{"formula": "gaseous Ir(O2CH)3", "case": "name: tris(formato)iridium", "xc": "ωB97M-V without VV10//ωB97X-D3(BJ)", "dipole moment [D]": 0.00}
{"formula": "amorphous InGaZnO4 (cooled at 3 K/ps)", "case": "O atom (neighbours Ga at 1.81 Å (which has 4 O), Zn at 1.97 Å (5 O), In at 2.05 Å (4 O); 3.57 Å from the defect) at an O vacancy holding one H (charge 0; as H on metal; the missing O was bonded to 2 In, 1 Ga and 1 Zn; nearest metals In at 1.6 Å, Ga at 2.3 Å, Zn at 2.3 Å, In at 2.4 Å and Ga at 3.4 Å)", "xc": "HSE06 on r2SCAN geometries", "remark": "a learned potential made the glass; it may ionize in a larger cell; this form is never the stable one in HSE06", "Ns↑ − Ns↓ in the atom's PAW sphere [electrons]": 0.007, "α minus β p-electron population in the atom's PAW sphere [electrons]": 0.058}
{"formula": "amorphous In-Zn mixed oxide with a molar In-to-Zn ratio of 2:1", "case": "In atom (neighbours O at 2.02, 2.07, 2.10, 2.29 and 2.37 Å; nearest metal Zn at 2.78 Å; 2.72 Å from the defect) at an O vacancy holding one H (charge 0; as H on metal; the missing O was bonded to 3 In; nearest metals In at 2.0 Å, In at 2.0 Å, In at 2.7 Å, In at 3.4 Å and In at 3.5 Å)", "xc": "HSE06 on r2SCAN geometries", "remark": "a learned potential made the glass; it may ionize in a larger cell; this form is never the stable one in HSE06", "Ns↑ − Ns↓ in the atom's PAW sphere [electrons]": -0.001, "α minus β p-electron population in the atom's PAW sphere [electrons]": 0.002, "d component of the site-projected spin magnetisation (PAW sphere) [electrons]": 0.004}
{"formula": "amorphous Ga-Zn mixed oxide with a molar Ga-to-Zn ratio of 1:2", "case": "Zn atom (bonded to 4 O; 3.74 Å from the defect) at an O vacancy holding one H (charge -1; as H on metal; the missing O was bonded to 1 Ga and 3 Zn; nearest metals Zn at 1.5 Å, Zn at 1.6 Å, Zn at 1.8 Å, Zn at 2.0 Å and Zn at 3.3 Å)", "xc": "r2SCAN", "remark": "such values missed their lab check; a learned potential made the glass; metals trap two of the electrons, and in HSE06 such forms are almost never as stable as charge +1", "zinc-67 quadrupolar coupling C_Q [MHz]": -20.9, "asymmetry parameter η of the electric field gradient tensor": 0.29}
{"formula": "4H-SiC(11-20) with adsorbed H covering the rest of the surface", "case": "band of the Si-H stretch of SiH bonded to three C (the higher in wavenumber of 2 such; 2 modes per cell) at the reacting site before the step SiH4(g) → SiH3* + H* (at two bonded surface atoms (bare Si and bare C)), slab model with a cell area of 1.1 nm²", "xc": "rev-vdW-DF2", "intensity-weighted harmonic frequency ΣI_iω_i/ΣI_i [cm-1]": 2130}
{"formula": "gaseous Si(CH2Ph)(OMe)3⁺", "case": "doublet, cation of: (benzyl)trimethoxysilane", "xc": "ωB97X-D3(BJ)", "silicon–carbon distance (centre to ligand) [angstrom]": 1.949, "silicon–oxygen distance (centre to ligand) [angstrom]": 1.611, "smallest C–Si–O bond angle [deg]": 102, "largest carbon–silicon–oxygen bond angle [deg]": 109, "minimum bond angle θ(O–Si–O) [deg]": 110, "largest ∠O–Si–O [deg]": 116}
{"formula": "gas-phase formation of ZnH(C2H5) and AlH2(C2H5) from Zn(C2H5)2 and AlH3 via ligand exchange", "xc": "ωB97M-V//ωB97X-D3(BJ)", "remark": "not checked against measurements", "ΔH of reaction at 298 K [kJ/mol]": -21.4, "ΔG of reaction at 100 °C and 1 bar [kJ/mol]": -29.0, "ΔG of reaction at 200 °C and 1 bar [kJ/mol]": -31.6, "ΔG of reaction at 300 °C and 1 bar [kJ/mol]": -34.4, "ΔG of reaction at 400 °C and 1 bar [kJ/mol]": -37.3}
{"formula": "H2Se on an otherwise clean Co(0001) surface", "case": "intact molecule, surface coverage 1.19 nm^-2", "xc": "r2SCAN+rVV10", "remark": "a lower site may have been missed; at best metastable, as a reacted form is lower in r2SCAN+rVV10", "adsorption-induced deformation energy of the surface [eV]": 0.10, "adsorbate strain energy (distortion/interaction analysis) [eV]": 0.02, "adsorbate-surface interaction energy relative to the deformed fragments [eV]": -0.85, "E_ads,nl (nonlocal dispersion part of the adsorption energy) [eV]": -0.26, "zero-point energy change upon adsorption (ΔZPE) [eV]": 0.03, "highest normal-mode wavenumber of the adsorbate in the harmonic approximation [cm-1]": 2174}
{"formula": "the Al vacancy on Al/Lu-terminated C15 Al2Lu(110)", "case": "ideal cut, lowest-energy termination", "xc": "r2SCAN", "remark": "this method missed its lab check on pure metals' adatoms; its lowest form is Al vacancy plus Al on Lu's site plus Lu on Al's site; uses lower magnetic states in which it wasn't relaxed; a lower electronic state may exist; this ideal face wouldn't be stable in equilibrium", "barrier height for migration along the [-110] direction [eV]": 1.00, "diffusion activation energy parallel to [-110], including the defect formation energy, for the stoichiometric crystal at 300 °C [eV]": 1.78, "saddle-point energy for migration along [-110] relative to the path's lowest metastable state [eV]": 0.90}
{"formula": "AsBr2 + F⁺ + 2e⁻ channel in the electron ionization of gas-phase AsFBr2", "xc": "PBE0-D3(BJ)//ωB97X-D3(BJ)", "remark": "not checked against measurements", "reaction threshold energy from thermochemistry at 0 K [eV]": 21.72}
{"formula": "fluorinated monoclinic HfO2(-111), with 18.3 F per nm²", "case": "surface Hf atom (bonded to 3 O and 4 F, and to I of the adsorbate; 1.9 Å below the adsorbate-free surface's top heavy atom) beside reacted HfI4 (split into HfI3 (on F) and I (on Hf)), coverage 0.76 per nm²", "xc": "r2SCAN ΔSCF on r2SCAN+rVV10 geometries", "remark": "its lab check passed, but had no case like this; the surface is metastable, as it has a lower form; other products may be lower; less sure, as electrons probably drifted into a level that the hole pulls down; less sure for a transition metal in a compound", "EB(Hf 4f7/2) − EB(substrate Hf 4f7/2) [eV]": 0.37, "relaxation contribution to the Hf 4f7/2 chemical shift with respect to the substrate peak [eV]": -0.26}
{"formula": "F-terminated Si(100)-(2×1) (one F per dimer atom)", "case": "etch step (*Si)SiF3 + H2O(g) → *SiH + SiF3(OH)(g) (H2O breaking the last Si-Si back bond; once the site has reacted with 2 F2), lateral cell size: 1.18 nm²", "xc": "rev-vdW-DF2//r2SCAN+rVV10", "remark": "not checked against measurements; may include the relief of strain in an etched pit", "reaction energy ΔEr (free reactants → free products) [eV]": -1.07, "energy change on forming the adsorbed products from the separated reactants [eV]": -1.51, "E_des of the gaseous product [eV]": 0.44}
{"formula": "gaseous AlCl2(StBu)⁻", "case": "doublet, anion of: (tert-butanethiolato)dichloroaluminium", "xc": "ωB97X-D3(BJ)", "zero-point vibrational energy (ZPVE) [eV]": 3.461}
{"formula": "methylated amorphous SiO2 with 2.8 Si-CH3/nm² and 1.4 OH/nm² (model of SiOCH)", "case": "reaction [CHO2]* + Ru(EtCp)2 → EtCp* + [CHO2]Ru(EtCp) (Ru(EtCp)2 = bis(ethylcyclopentadienyl)ruthenium) at a full inhibitor layer of HCOOH (bound by HCOOH + OH* → CHO2* + H2O; 1.4 per nm²), less one molecule per cell,, 1.45 nm² surface unit cell, gas-phase pressure of 10 Pa", "xc": "transition-state theory on optB88-vdW//r2SCAN+rVV10", "remark": "not checked against measurements; from a constrained structure, not a true saddle; one patch of a glass that a learned potential made; the slab may have a lower form; with estimated vibrations", "log10 of the net turnover frequency in s⁻¹ at 150 °C, neglecting competing reactions": -30.2, "log10 of the net turnover frequency in s⁻¹ at 250 °C, neglecting competing reactions": -24.6, "log10 of the net turnover frequency in s⁻¹ at 350 °C, neglecting competing reactions": -20.8}
{"formula": "B2 HgLi", "case": "r2SCAN-optimized geometry", "xc": "LAK", "ρλ at constant λ [×10⁻¹⁶ Ω m²]": 9.17}
{"formula": "clean Ru(0001)", "case": "reaction RuO4 → RuO3* + O* at a full inhibitor layer of butyl(dimethylamino)dimethylsilane (bound by SiMe2(nBu)(NMe2) → SiC8H20N* + ½ H2; 1.9 per nm²), 1.57 nm² surface unit cell, gas-phase pressure of 10 Pa", "xc": "transition-state theory on optB88-vdW//r2SCAN+rVV10", "remark": "not checked against measurements; an unconfirmed saddle; the inhibitors move aside, over an unknown barrier; with estimated vibrations", "log10 of the net turnover frequency in s⁻¹ at 150 °C, neglecting competing reactions": 4.3, "log10 of the net turnover frequency in s⁻¹ at 250 °C, neglecting competing reactions": 4.3, "log10 of the net turnover frequency in s⁻¹ at 350 °C, neglecting competing reactions": 4.2}
{"formula": "a single Rh adatom on W(211)", "xc": "transition-state theory on PBEsol", "remark": "the same calculation in r2SCAN+rVV10 missed its lab check on barriers", "k_hop,2 per path, second-easiest direction (T = 25 °C) [s⁻¹]": 1.8e-15, "k_hop,2 per path, second-easiest direction (T = 100 °C) [s⁻¹]": 4.5e-10, "k_hop,2 per path, second-easiest direction (T = 250 °C) [s⁻¹]": 0.00065, "k_hop,2 per path, second-easiest direction (T = 400 °C) [s⁻¹]": 1.7}
{"formula": "polar o-ZrO2 with 3.12% of the cations replaced by Ca and 1.56% of the O sites left vacant as compensation", "case": "(111) film, εxx = εyy = -1%, single SQS cell (Zr31CaO63)", "xc": "r2SCAN+rVV10", "average dynamical charge of Ca, Born (transverse) [e]": 2.56, "average dynamical charge of Zr, Born (transverse) [e]": 5.35, "average dynamical charge of O, Born (transverse) [e]": -2.67}
{"formula": "fcc Cu(111) / D022 Al3Ta(112) junction", "case": "stacking from bottom to top, 15:3 coincidence cell, strain ≤ 2.4%, close-packed rows rotated by 11° from one crystal to the next", "xc": "RPBE", "remark": "the same calculation in r2SCAN missed its lab check; an idealized interface", "Wa for Al3Ta over Cu [J m-2]": 2.29}
{"formula": "amorphous Ga-Zn mixed oxide with a molar Ga-to-Zn ratio of 2:1", "case": "Ga atom (neighbours O at 1.82, 1.85, 1.85 and 1.87 Å; nearest metal Ga at 3.03 Å; 2.55 Å from the defect) at interstitial H (charge 0; as H on metal; nearest metals Zn at 1.7 Å, Ga at 1.9 Å, Ga at 2.6 Å, Zn at 2.8 Å and Ga at 3.4 Å)", "xc": "LAK on r2SCAN geometries", "remark": "a learned potential made the glass; the structure isn't a minimum in HSE06; the isotropic part lacks core polarization; this form is never the stable one in HSE06", "⁶⁹Ga isotropic HFC constant [MHz]": -33.3, "principal value of A(⁶⁹Ga) with the smallest magnitude [MHz]": -32.2, "⁶⁹Ga HFC tensor principal value of intermediate magnitude [MHz]": -33.4, "gallium-69 principal hyperfine parameter A of largest magnitude [MHz]": -34.2}
{"formula": "amorphous hydrogenated silicon carbonitride (a-SiCN:H) containing 39 at.% hydrogen (Si36N22C28H54 model)", "case": "one He atom", "xc": "PBE0-D3(BJ) on r2SCAN+rVV10 geometries", "remark": "not checked against measurements; the glass is a bond-switching model", "gas permeation barrier, taken as the maximum insertion energy along the easiest path through the glass with respect to the free gas (median of 5 supercells) [eV]": 0.09, "diffusion energy barrier ΔE_diff (top of the easiest pathway through the glass, with the lowest-energy site as zero), median value for 5 cells [eV]": 0.13}
{"formula": "BaMg2", "sg": "P63/mmc", "case": "r2SCAN structure", "xc": "HSE06", "G/A (ballistic) across (0001) [×10¹⁵ S/m²]": 0.177, "G/A (ballistic) across (10-10) [×10¹⁵ S/m²]": 0.364, "G/A (ballistic) across (11-20) [×10¹⁵ S/m²]": 0.374, "G/A (ballistic) across (10-11) [×10¹⁵ S/m²]": 0.337}
{"formula": "β-Si3N4(0001) with surface densities of 6.0 nm⁻² for NH2 and 6.0 nm⁻² for NH", "case": "band of the symmetric N-H stretch of weakly hydrogen-bonded NH2 bonded to Si (2 modes per cell) at the reacting site before the step N-H* + SiMe2(NMe2)2 → N-SiMe2(NMe2)* + HNMe2, slab model with a cell area of 1.5 nm²", "xc": "PBEsol", "average length of the bonds undergoing the stretching vibration [angstrom]": 1.023}
{"formula": "monoclinic ZrO2", "case": "Cu_Zr defect, charge +2, spin 3/2, about C1 symmetry, nucleus: Zr with 7 O at 2.04 to 2.36 Å, 2.36 Å from the atom with the most spin", "xc": "DD-PBE0 on HSE06 geometries", "remark": "a lower, rearranged state exists; the ground state is unsure", "spin-up minus spin-down electron count in the atom's Voronoi cell [electrons]": -0.016}